First-principles data

r2SCAN meta-GGA gives a Be_{In} center in CuAl2-type AgIn2 (1/16 substitution) a doped-site bond distance d_avg, averaged over the 15 nearest neighbours of 3.435 angstrom and a volume change per atom of -1.838 %.